Computed values

TaAl₇ in Fm3̄m, No. 225; DFT (r2SCAN); density of states within about 0.4 eV of the Fermi energy 0.584 states/eV per atom
Fe₂Ru₃CoAl₆ in Amm2, No. 38; DFT (PBEsol); density of states within about 0.4 eV of the Fermi energy 0.810 states/eV per atom; spin polarisation in the vicinity of the Fermi level -44.94 %; largest atomic spin magnetic moment 1.632 μB; ΔH_mix relative to Fe₅CoAl₆ (Cmmm) and Ru₅CoAl₆ (Cmmm) 3.878 meV atom⁻¹